Calculated properties

At the rev-vdW-DF2 level, the reaction Ru(EtCp)2* → Ru(cyclo[C(CH2CH3)CCHCHCH])(EtCp)* + H* on Ru(10-15) precovered with 5.9 O per nm² (1.69 nm² cell) (remark: the layer rearranges into a higher form than its reference, and a lower one may exist; the search may have missed a lower arrangement of the layer) shows a d_TS(C-H), breaking bond of 1.61 Å, a magnitude of the imaginary vibrational wavenumber at the saddle point, slab kept rigid of 849 cm-1, a q_Bader(ads) at the TS of 0.15 e and a ΔZPE‡ (forward) of -0.11 eV.

According to rev-vdW-DF2, the surface reaction CHCHCCCHCHCC(ads) + O(ads) → CCHCCCHCHCC(ads) + OH(ads) on Rh(100) has a d_TS(C-H), breaking bond of 1.37 Å, a d_TS(H-O), forming bond of 1.27 Å, a magnitude of the imaginary vibrational wavenumber at the saddle point, slab kept rigid of 1548 cm-1, a q_Bader(ads) at the TS of -1.50 e and a ΔZPE‡ (forward) of -0.11 eV.

At the rev-vdW-DF2 level, the reaction Co(iPr-dad)2* → Co(CH3CH(CH3)NCHCNCH(CH3)CH3)(iPr-dad)* + H* on Si-terminated CoSi2(111) precovered with 4.0 CH3 per nm² (1.49 nm² cell, iPr-dad: 1,4-diisopropyl-1,4-diazabutadiene) (remark: the layer rearranges into a higher form than its reference, and a lower one may exist) shows a d_TS(C-H), breaking bond of 1.51 Å, a magnitude of the imaginary vibrational wavenumber at the saddle point, slab kept rigid of 829 cm-1, a q_Bader(ads) at the TS of -0.44 e and a ΔZPE‡ (forward) of -0.20 eV.

According to rev-vdW-DF2, the surface reaction CHC(O)CCHO(ads) + O(ads) → CC(O)CCHO(ads) + OH(ads) on Ir(100) has a d_TS(C-H), breaking bond of 1.40 Å, a d_TS(H-O), forming bond of 1.25 Å, a magnitude of the imaginary vibrational wavenumber at the saddle point, slab kept rigid of 1543 cm-1, a q_Bader(ads) at the TS of -1.50 e and a ΔZPE‡ (forward) of -0.15 eV.